Computed values

Within GGA-PBEsol, CuAg2C3N3S3 [Cm, No. 8] is found to have an ε∞ (isotropic average) of 4.196 and an orientationally averaged refractive index in the long-wavelength limit of 2.048.
RbKCa2Sb2 [P4mm] was studied in r²SCAN, where its ε∞ (isotropic average) equals 5.431 and its orientationally averaged refractive index in the long-wavelength limit equals 2.330.
MgZn4Te2Se3 [P1, No. 1] was studied in GGA-PBEsol, where its ε∞ (isotropic average) equals 7.486 and its orientationally averaged refractive index in the long-wavelength limit equals 2.736.
BeZnCd2Se4 [P-42m, No. 111] was studied in r²SCAN, where its ε∞ (isotropic average) equals 6.301 and its orientationally averaged refractive index in the long-wavelength limit equals 2.510.
Sr2CuAg3Te4 [C222, No. 21] was studied in GGA-PBEsol (remark: doubtful), where its ε∞ (isotropic average) equals 12.26 and its orientationally averaged refractive index in the long-wavelength limit equals 3.502.
AlGaTe5 [I-4, No. 82] was studied in GGA-PBEsol, where its ε∞ (isotropic average) equals 15.51 and its orientationally averaged refractive index in the long-wavelength limit equals 3.939.
Within GGA-PBEsol, ZnCdSSe [Cm, No. 8] (-1% biaxial strain in the (001) plane) (remark: doubtful) is found to have an ε∞ (isotropic average) of 6.819 and an orientationally averaged refractive index in the long-wavelength limit of 2.611.
Within r2SCAN+D3(BJ)-ATM, CsK3Au2As2 [Pm, No. 6] (remark: doubtful) is found to have an ε∞ (isotropic average) of 6.344 and an orientationally averaged refractive index in the long-wavelength limit of 2.519.
Rb3CdH5 [I4/mcm, No. 140] (+2.4% biaxial strain in the (001) plane, other dimensions held) was studied in r2SCAN+D4, where its ε∞ (isotropic average) equals 2.847, its orientationally averaged refractive index in the long-wavelength limit equals 1.687 and its Δn (ne − no) equals 0.022.
Within r²SCAN, Cd3PFI2 [Pm] (remark: doubtful: this method may have relaxed the cell to another structure than the given one) is found to have an ε∞ (isotropic average) of 5.043.
Within GGA-PBEsol, MgCd4S3Te2 [I-4m2, No. 119] (remark: doubtful) is found to have an ε∞ (isotropic average) of 6.852, an average lattice thermal conductivity at 300 K of 3.964 W/mK, a basal-plane (⊥ c) lattice thermal conductivity at T = 300 K of 4.708 W/mK, a mean phonon thermal conductivity κph at 300 K, excluding phonon-isotope scattering of 4.047 W/mK and an orientationally averaged refractive index in the long-wavelength limit of 2.618.
Within GGA-PBEsol, MgCd3Zn2Se6 [P3m1, No. 156] (remark: doubtful) is found to have an ε∞ (isotropic average) of 7.052, an average lattice thermal conductivity at 300 K of 4.093 W/mK, a basal-plane (⊥ c) lattice thermal conductivity at T = 300 K of 4.643 W/mK, a lattice contribution to the c-axis thermal conductivity at 300 K of 2.993 W/mK, a mean phonon thermal conductivity κph at 300 K, excluding phonon-isotope scattering of 4.191 W/mK and an orientationally averaged refractive index in the long-wavelength limit of 2.656.
Within GGA-PBEsol, Mg2HgZn2S5 [R3m, No. 160] (remark: doubtful) is found to have an ε∞ (isotropic average) of 5.829 and an orientationally averaged refractive index in the long-wavelength limit of 2.414.
Ba3P2O2Se6 [P-3m1] (+0.75% biaxial strain in the (0001) plane) was studied in GGA-PBEsol (remark: doubtful), where its ε∞ (isotropic average) equals 5.459 and its orientationally averaged refractive index in the long-wavelength limit equals 2.337.
Ga2AlPAs2 [I-4m2] was studied in GGA-PBEsol (remark: doubtful), where its ε∞ (isotropic average) equals 11.37, its average lattice thermal conductivity at 300 K equals 35.95 W/mK, its basal-plane (⊥ c) lattice thermal conductivity at T = 300 K equals 39.74 W/mK, its mean phonon thermal conductivity κph at 300 K, excluding phonon-isotope scattering equals 36.75 W/mK and its orientationally averaged refractive index in the long-wavelength limit equals 3.372.
Cu2ZnCl4 [P-42m, No. 111] was studied in GGA-PBEsol, where its ε∞ (isotropic average) equals 4.156 and its orientationally averaged refractive index in the long-wavelength limit equals 2.039.